First-principles data

According to r2SCAN meta-GGA, the Sr-Mg-Ni compound SrMg₁₁Ni (C2/m) has an elastic stiffness constant C44 of 36.3 GPa, an elastic stiffness constant C55 of 19.1 GPa, an elastic stiffness constant C66 of 11.0 GPa, an elastic stiffness constant C15 of 5.0 GPa, an elastic stiffness constant C25 of -6.9 GPa and an elastic stiffness constant C35 of -0.6 GPa.